Simulation summary

Holes in the valence band of BaSrMgAs<sub>2</sub> [No. 36] was studied in r2SCAN+SOC, where its thermoelectric power (TEP) at 300 K with doping of 1e+18 per cubic centimetre equals 444 μV K⁻¹, its thermoelectric power (TEP) at 300 K with doping of 1e+19 per cubic centimetre equals 257 μV K⁻¹, its thermoelectric power (TEP) at 300 K with doping of 1e+20 per cubic centimetre equals 126 μV K⁻¹ and its thermoelectric power (TEP) at 300 K with doping of 1e+21 per cubic centimetre equals 40 μV K⁻¹.